First-principles data

We ran HSE06 ΔSCF on a Si atom (bonded to 1 H at 1.46 Å, 1 O at 1.64 Å and 2 Si at 2.35 to 2.36 Å; 0.7 Å into the Si from the interface) in a stack of SiO2 on Si(001) under 1.5% biaxial tension (remark: atoms' shifts narrowly missed their lab check; one small model of the interface; the frozen core made Si's shifts 12% too large in test molecules) and found that its EB − ⟨EB⟩ for Si 2p (average taken inside the Si layer) is 0.91 eV.